Simulation summary

At the transition-state theory on optB88-vdW//r2SCAN+rVV10 level, MoO2Cl2 adsorbed on a full inhibitor layer of bis(dimethylamino)dimethylsilane (bound by SiMe2(NMe2)2 + H* → SiC4H12N* + C2H7N; 2.1 per nm²) on amorphous SiO2 with 4.1 OH per nm² (1.45 nm² cell, gas at 10 Pa) (remark: not checked against measurements; one patch of a glass that a learned potential made; the slab has a lower form; with estimated vibrations) shows a log10 of the equilibrium fractional coverage by the intact molecule, ignoring reactions (400 °C) of -7.2.